DFT results

With DFT-r2SCAN, we obtain for NbMo4Cr (space group P4/mmm) a width of the hyperbolic frequency range of 0.00 eV and an avg. Im ε$_{inter}$ for λ from 800 to 2500 nm of 50.
Calculations on SrBi$_{2}$Cu$_{2}$O$_{4}$Te$_{2}$ (space group I4/mmm, No. 139) with r2SCAN+rVV10 yield a width of the hyperbolic frequency range of 0.23 eV and an avg. Im ε$_{inter}$ for λ from 800 to 2500 nm of 10.
With DFT-r2SCAN, we obtain for SrPdCu (space group Imma, No. 74) a width of the hyperbolic frequency range of 0.00 eV and an avg. Im ε$_{inter}$ for λ from 800 to 2500 nm of 37.
Calculations on La$_{3}$Ir$_{2}$Ga$_{4}$ (space group C2/m, No. 12) with DFT-r2SCAN yield a width of the hyperbolic frequency range of 0.00 eV and an avg. Im ε$_{inter}$ for λ from 800 to 2500 nm of 36.
Calculations on CaAu$_{3}$Ga$_{3}$ (space group P2$_{1}$/m, No. 11) with DFT-r2SCAN yield a width of the hyperbolic frequency range of 0.00 eV and an avg. Im ε$_{inter}$ for λ from 800 to 2500 nm of 67.
Calculations on Ba$_{3}$ZnSi$_{3}$ (space group Imm2, No. 44) with DFT-r2SCAN yield a width of the hyperbolic frequency range of 0.05 eV and an avg. Im ε$_{inter}$ for λ from 800 to 2500 nm of 14.
With DFT-r2SCAN, we obtain for YMg$_{7}$ (space group I4/mmm, No. 139) a width of the hyperbolic frequency range of 0.00 eV and an avg. Im ε$_{inter}$ for λ from 800 to 2500 nm of 45.
With DFT-r2SCAN, we obtain for YPtIn6 (space group P4/mmm) a width of the hyperbolic frequency range of 0.00 eV and an avg. Im ε$_{inter}$ for λ from 800 to 2500 nm of 50.
Calculations on Sc$_{2}$NiPdGa$_{4}$ (space group Amm2, No. 38) with DFT-r2SCAN yield a width of the hyperbolic frequency range of 0.00 eV and an avg. Im ε$_{inter}$ for λ from 800 to 2500 nm of 28.
With DFT-r2SCAN, we obtain for Hf$_{2}$Zr$_{3}$Zn (space group P4/mmm, No. 123) a width of the hyperbolic frequency range of 0.00 eV and an avg. Im ε$_{inter}$ for λ from 800 to 2500 nm of 37.
With DFT-r2SCAN, we obtain for Ca$_{2}$Ag$_{3}$Au$_{2}$ (space group C2/m, No. 12) a width of the hyperbolic frequency range of 0.00 eV and an avg. Im ε$_{inter}$ for λ from 800 to 2500 nm of 32.
Calculations on Cs$_{2}$RbAg$_{2}$Br$_{7}$ (space group I4/mmm, No. 139) with r2SCAN+rVV10 yield a width of the hyperbolic frequency range of 0.44 eV and an avg. Im ε$_{inter}$ for λ from 800 to 2500 nm of 5.5.
Calculations on Ga$_{8}$Ge (space group Fmmm, No. 69) with DFT-r2SCAN yield a width of the hyperbolic frequency range of 0.00 eV and an avg. Im ε$_{inter}$ for λ from 800 to 2500 nm of 82.
With DFT-r2SCAN, we obtain for Sr$_{2}$Rh$_{4}$GaSb$_{3}$ (space group P-4m2, No. 115) a width of the hyperbolic frequency range of 0.00 eV and an avg. Im ε$_{inter}$ for λ from 800 to 2500 nm of 34.
With DFT-r2SCAN, we obtain for LaAuIn$_{4}$ (space group Cmcm, No. 63) a width of the hyperbolic frequency range of 0.00 eV and an avg. Im ε$_{inter}$ for λ from 800 to 2500 nm of 55.
With DFT-r2SCAN, we obtain for Ca3YIn12 (space group P4/mmm) a width of the hyperbolic frequency range of 0.00 eV and an avg. Im ε$_{inter}$ for λ from 800 to 2500 nm of 57.